Simulation summary

## cubic yttria (Ia-3, No. 206), zinc atom occupying an yttrium lattice site (Zn_Y), charge -1, on the Y site with 6 O at 2.28 Å, atom: Y with 6 O at 2.23 to 2.34 Å, 3.4 Å from the defect
r²SCAN ΔSCF results
remark: such values missed their lab check, which had only other elements
core-level Y 3d binding-energy shift (relative to the same site in the perfect crystal): -0.37 eV
core-level Y 3d binding-energy shift (relative to the mean over Y's sites in the perfect crystal): -0.39 eV
initial-state part of the Y 3d shift (relative to the same site in the perfect crystal): -0.35 eV
final-state (screening) part of the Y 3d shift (relative to the same site in the perfect crystal): -0.02 eV